{"compound": "BaRu₂O₈", "space_group": "C2/m, #12", "method": "r2SCAN+U", "formation energy [eV per atom]": -1.10}
{"compound": "Sm₂(CN₂)₃", "space_group": "R3̄c, #167", "method": "r2SCAN", "formation energy [eV per atom]": -0.88}
{"compound": "AgMgGaSe₃", "space_group": "Cm, #8", "method": "HSE06", "formation energy [eV per atom]": -0.83}
{"compound": "HgF₂", "space_group": "Fm3̄m, #225", "expt.": "formation enthalpy -422.6 kJ/mol (cubic, 298 K)", "method": "r2SCAN+rVV10", "formation energy [eV per atom]": -1.66}
{"compound": "Nb₅Se₈", "space_group": "C2/m, #12", "method": "PBEsol", "formation energy [eV per atom]": -0.92}
{"compound": "Ag₂HgGeO₄", "space_group": "Fmm2, #42", "method": "r2SCAN", "formation energy [eV per atom]": -0.78}
{"compound": "Ag₂Ga", "space_group": "P6̄2m, #189", "method": "r2SCAN", "formation energy [eV per atom]": -0.01}
{"compound": "TiVC2", "space_group": "R-3m", "method": "r2SCAN", "formation energy [eV per atom]": -0.77}
{"compound": "Ca7MgTa32O88", "space_group": "P312", "method": "r2SCAN", "formation energy [eV per atom]": -3.20}
{"compound": "mullite-type Bi₂Fe₄O₉", "method": "r2SCAN+U", "formation energy [eV per atom]": -1.59}
{"compound": "Ba₁₅PbZr₁₂Ti₄O₄₈", "space_group": "R3m, #160", "method": "r2SCANh", "formation energy [eV per atom]": -3.51}
{"compound": "Hf₂ZrN₄", "space_group": "Pnma, #62", "method": "r2SCAN", "formation energy [eV per atom]": -1.80}
{"compound": "GeI₂F₂", "space_group": "C2/c, #15", "method": "r2SCAN+rVV10", "formation energy [eV per atom]": -1.42}
{"compound": "Th2Au", "space_group": "I4/mcm", "method": "r2SCAN+rVV10", "formation energy [eV per atom]": -0.45}
{"compound": "MgPdAl", "space_group": "Imma, #74", "method": "r2SCAN", "formation energy [eV per atom]": -0.65}
{"compound": "perovskite LaScO₃", "method": "PBE0", "formation energy [eV per atom]": -3.71}